DFT results

compound, space group, case, theory, remark, result
amorphous Ga2O3, -, "O atom (bonded to 3 Ga; 2.48 Å from the defect) at an O vacancy (charge +2; the missing O was bonded to 3 Ga; nearest metals Ga at 2.1 Å, Ga at 2.1 Å, Ga at 2.2 Å, Ga at 3.1 Å and Ga at 3.1 Å)", HSE06 on r2SCAN geometries, such values missed their lab check; a learned potential made the glass, quadrupole coupling C_Q of ¹⁷O 6.01 MHz
4H-SiC, P63mc, "Sc on Si's site next to a vacancy of C, on the hexagonal site of C and the quasi-cubic site of Si, net spin 0 μB at charge -1 and 1 μB at charge -2", HISS, the spin is unsure, mass-weighted displacement ΔQ between the charge states (-1/-2) 1.37 amu^½ Å; largest displacement of an atom between the charge states (-1/-2) 0.12 Å
In-Ga-O in the amorphous phase (In:Ga at. ratio 1:5), -, "O vacancy with one H 3.3 Å away (charge 0; as H on metal; the missing O was bonded to 3 Ga; the metals nearest to the vacant site are Ga at 1.4 Å, Ga at 1.8 Å, Ga at 2.2 Å, Ga at 3.2 Å and Ga at 3.6 Å)", r2SCAN, not checked against measurements; a learned potential made the glass; this form is never the stable one in HSE06, "standard deviation of the whole ESR pattern from In, Ga and H hyperfine splittings 73.3 mT; standard deviation of the whole ESR pattern from In, Ga and H hyperfine splittings (without the nucleus that adds most) 19.8 mT; participation ratio of the spin (as a share of a cell of about 180 atoms) 0.042"
amorphous In-Ga oxide (In:Ga = 1:1), -, "O atom (bonded to 2 In and 2 Ga; 2.52 Å from the defect) at an O vacancy holding two H (charge +2; as one H on metal and a hydroxyl; the missing O was bonded to 3 In and 1 Ga; nearest metals In at 2.0 Å, In at 2.2 Å, Ga at 2.4 Å, In at 2.8 Å and In at 3.8 Å)", LAK on r2SCAN geometries, such values missed their lab check; a learned potential made the glass, quadrupole coupling C_Q of ¹⁷O -2.94 MHz
dissociation of surface-bound SiI3OC(CH3)(CHC(CH3)(O)) into surface-bound acetylacetonate (acac) and SiI3 on Ni/Si-terminated NiSi(010) (axes b < a < c), -, acac: acetylacetonate, harmonic transition-state theory on rev-vdW-DF2, "this method missed its lab check on barriers; an adsorbate has partly split; it probably has a faster way to split; only an estimate, as no saddle converged", "log10 of the backward rate constant in s⁻¹ (300 °C, per site at unit coverages) -2.9"
SiH3CH3* → SiH2CH3* + H* on Co/Si-terminated CoSi(100) with 1.3 iPr-amd per nm², -, "1.56 nm² cell, iPr-amd: N,N'-diisopropylacetamidinate", optB88-vdW//rev-vdW-DF2, the same calculation in rev-vdW-DF2 missed its lab check on clean surfaces' barriers; the clean surface's cell may differ in width, "energy of the transition state less that on the clean surface, both relative to the gas 0.03 eV"
surface decomposition of Ir(C2H4)* to Ir* + C2H4* over Ir(100), -, -, harmonic transition-state theory on rev-vdW-DF2, this method missed its lab check on barriers; an earlier saddle may be higher, "log10 of the forward rate constant in s⁻¹ (200 °C) 5.0; log10 of the forward rate constant in s⁻¹ (300 °C) 6.3; log10 of the forward rate constant in s⁻¹ (400 °C) 7.2; log10 of the backward rate constant in s⁻¹ (300 °C, per site at unit coverages) 8.9"
(101) surface of α-cristobalite SiO2 with a single-silanol density of 4.9 nm⁻², -, "C atom (in C8H23OSb2Si2; bonded to 2 H, O and C) of the adsorbed product of the step O-Sb(OEt)2* + Sb(SiMe3)3 → O-Sb(OEt)(Sb(SiMe3)2)* + SiMe3(OEt) (earlier: Sb(OEt)3 binds at O-H and loses OEt as EtOH), adsorbed at an areal density of 0.61/nm²", PBEsol ΔSCF on r2SCAN+rVV10 geometries, "its lab check passed, but had no case like this; the product may have lower forms; less sure, as electrons probably drifted into a level that the hole pulls down", "core-level C 1s binding energy (from the vacuum level of the adsorbate-free surface, calibrated to one measured line) 291.89 eV"
gas-phase reaction Hf(N(CH3)2)3Cp + cyclo[CH2SiH2CH2SiH2] → Hf(CH2SiH2CH2SiH2(cyclo[CHCHCHCHCH]))(N(CH3)2)3, -, second reactant: a molecular model of a carbosilane ring of two Si; surface modeled: a low-k organosilicate, PW6B95-D3(BJ)//ωB97X-D3(BJ), "not checked against measurements; another of the model's groups binds in the highest saddle, which may lie too low", "activation enthalpy at 298 K (from separated reactants, singlet path) 178.0 kJ/mol"
Ga-Zn-O in the amorphous phase (Ga:Zn at. ratio 1:2), -, "O atom (neighbours Ga at 1.83 Å (which has 4 O), Zn at 1.92 Å (3 O), Zn at 2.03 Å (4 O); 2.67 Å from the defect) at an O vacancy holding one H (charge -1; as H on metal; the missing O was bonded to 1 Ga and 3 Zn; nearest metals Zn at 1.3 Å, Ga at 1.7 Å, Zn at 2.0 Å, Zn at 2.1 Å and Zn at 3.2 Å)", r2SCAN, "such values missed their lab check; a learned potential made the glass; it may ionize in a larger cell; metals trap two of the electrons, and in HSE06 such forms are almost never as stable as charge +1", quadrupole coupling C_Q of ¹⁷O 4.25 MHz; field-gradient asymmetry η 0.27
hydroxylated (1-102) surface of α-Al2O3 at OH coverages of 4.1 nm⁻² (terminal) and 4.1 nm⁻² (bridging), -, "band of the O-H stretch of hydrogen-bonded OH bonded to three Al (3 modes per cell) at the reacting site before the step O-H* + SiMe3(NMe2) → O-SiMe3* + HNMe2, slab model with a cell area of 1.2 nm²", r2SCAN+rVV10, such values missed their lab check in r2SCAN+rVV10, harmonic wavenumber of the band's lowest mode 2857 cm-1; harmonic wavenumber of the band's highest mode 2866 cm-1
HZO (HfZrO4), "Pc, No. 7", "Ta_Hf–N_O complex, atomically ordered alloy, global-minimum geometry for each charge state q", r2SCAN, not checked against measurements, "relaxation volume (charge -1, Fermi level at the valence band top) 1.4 Å³; relaxation volume (charge -1, Fermi level at the conduction band bottom) -0.7 Å³"